hafnium oxide (space group Pca21, no. 29), Si_Hf center, charge -1, spin 1/2, about C1 symmetry, nucleus: Hf with 7 O at 2.10 to 2.25 Å, 3.28 Å from the atom with the most spin
functional: DD-PBE0 on HSE06 geometries
remark: the electron may be partly the host's own; the isotropic part lacks core polarization
A_iso(¹⁷⁷Hf): 11.0 MHz
¹⁷⁷Hf anisotropic hyperfine parameter b (A∥ = a + 2b): 0.81 MHz